Calculated properties

With DFT (r2SCAN), we obtain for Ta4Ni2C [Fd-3m] an E_f of -0.47 eV/atom.
Calculations on La3Rh8Au [R-3m] with DFT (r2SCAN) yield an E_f of -0.58 eV/atom.
With DFT (r2SCAN), we obtain for ThNiSn [F-43m] an E_f of -0.73 eV/atom.
With DFT (r2SCAN), we obtain for Mg8Au2In [C2/m] an E_f of -0.28 eV/atom.